First-principles data

Calculations on a neutral vacancy on the bromine sublattice (site 1 of 2) in NbCs$_2$SBr$_5$ [I4mm] (36-atom cell) with GGA-PBEsol yield a net spin magnetisation per cell of 1 Bohr magnetons and a maximum local spin moment of 0.260 Bohr magnetons.
With WC, we obtain for a germanium dopant on a gallium site (site 2 of 2) in Al$_2$GaP$_3$ [P3m1] (1 in 8) (remark: doubtful: the moment doesn't fit the electron count, so bands are partly filled on this k-mesh) a net spin magnetisation per cell of 0.556 Bohr magnetons and a maximum local spin moment of 0.053 Bohr magnetons.
Calculations on Sb substituting for As (3-fold site) in Ca2AuZn2As3 [P63/mmc] (1 in 18) with MACE-MPA-0 (machine-learned potential) yield a ΔE$_{sub}$ of 0.49 eV.
With HSEsol, we obtain for the (001) facet of InSc$_2$N$_3$ [Cmcm] (9.1 Å film) a VBM depth below vacuum of 4.63 eV.
Calculations on a neutral vacancy on the magnesium sublattice (site 2 of 3) in BiRh$_6$Mg$_5$ [C2/m] (36-atom cell) with r²SCAN+D3(BJ) yield a density of states N(E) averaged over approximately E$_F$ ± 0.4 eV of 0.429 states/eV per atom.
With r²SCAN, we obtain for the (010) facet of Ba$_4$SbBr$_5$ [C2/m] (9.8 Å film) an E$_{vac}$ − E$_{CBM}$ of 2.57 eV.
With r²SCAN, we obtain for ZnRuO$_4$ [P2/c] a lattice parameter along the a axis of 4.508 angstrom, a length of lattice vector b of 5.626 angstrom, a c of 5.016 angstrom, a crystal density of 6.021 g cm⁻³, a mean nearest-neighbor separation of 1.884 angstrom and a lattice parameter β (conventional cell) of 92.04 degrees.
With HSE, we obtain for the (10-10) facet of PdPt$_2$La$_3$Mg$_3$ [P-62m] (6.6 Å film) (remark: doubtful: it includes the strain energy of another functional's geometry) a surface energy γ of 1.04 J m-2.
Calculations on a neutral indium-on-zirconium antisite defect in In$_6$Zr [Fm-3m] (28-atom cell) with r²SCAN yield an average outward relaxation of the first-neighbor shell around the defect of 0.013 angstrom and a maximum displacement of a host atom from its unrelaxed position of 0.013 angstrom.
Calculations on a neutral arsenic-on-carbon antisite defect (next to 6 Zr) in NbZrCAs [P-3m1] (32-atom cell, from the pure elements) with r²SCAN yield a formation energy E$_f$ of 1.68 eV.
Calculations on InGaB4As6 [Cm] with SCAN (remark: doubtful) yield a m$_e$* of 0.28 m_e.
Calculations on a bismuth dopant on a zinc site (site 2 of 6) in Zn$_6$CdS$_7$ [R3m] (1 in 18) with DFT-LDA (remark: doubtful: it includes the strain energy of another functional's geometry) yield a ΔE$_{sub}$ of 3.09 eV.
Calculations on the (10-11) facet of AuPd$_2$Ca$_4$ [R-3m] (12.7 Å film) with HSE yield a vacuum work function of 2.72 eV.
Calculations on Sc2VPt9 [P4/mmm] with GGA-PBEsol yield a lattice parameter along the a axis of 3.920 angstrom and a c of 11.80 angstrom.
Calculations on a neutral Co vacancy in Sc2Co2Si [P-1] (30-atom cell) with HISS yield a density of states N(E) averaged over approximately E$_F$ ± 0.4 eV of 0.512 states/eV per atom.
With OFR2, we obtain for Pd2AgCu5 [I4/mmm] a density of states N(E) averaged over approximately E$_F$ ± 0.4 eV of 0.350 states/eV per atom.
With HSEsol, we obtain for a silver dopant on a copper site in stannite CZTS (1 in 10) a calculated maximum gap around the Fermi energy of 1.069 eV and a calculated occupied-unoccupied gap of 1.069 eV.
Calculations on the (010) facet of hafnium germanate [Cmmm] (13.3 Å film) with LAK yield a calculated VBM–CBM gap of 2.19 eV.
With DD-PBE0, we obtain for a neutral copper-on-gallium antisite defect in GaCuSi$_2$O$_6$ [R3] (40-atom cell) a calculated maximum gap around the Fermi energy of 2.047 eV, a net spin magnetisation per cell of 2 Bohr magnetons and a maximum local spin moment of 0.471 Bohr magnetons.
Experiment gives MgSe (zincblende, F-43m) a band gap of 4.0 eV. Calculations on NiAs-type magnesium selenide with MS2 yield a calculated VBM–CBM gap of 2.92 eV.
With HISS, we obtain for the (11-20) surface of HgZn3S3Se [R3m] (9.8 Å film) a calculated E$_g$ (direct) of 2.886 eV.
Calculations on a neutral magnesium-on-strontium antisite defect in Al$_2$AgMgSr [Imm2] (25-atom cell) with r²SCAN+D3(BJ) yield a density of states N(E) averaged over approximately E$_F$ ± 0.4 eV of 0.436 states/eV per atom.
Calculations on a neutral vacancy on the yttrium sublattice (site 2 of 3) in SnRh$_2$Y$_5$ [Fmmm] (32-atom cell) with r²SCAN yield a density of states N(E) averaged over approximately E$_F$ ± 0.4 eV of 0.836 states/eV per atom.
Calculations on a neutral vacancy on the rhodium sublattice in AlNiCoRh [I-4m2] (32-atom cell) with mBEEF yield a density of states N(E) averaged over approximately E$_F$ ± 0.4 eV of 0.641 states/eV per atom, a degree of spin polarisation around E$_F$ of -43.64 %, a net spin magnetisation per cell of 20.68 Bohr magnetons and a maximum local spin moment of 1.875 Bohr magnetons.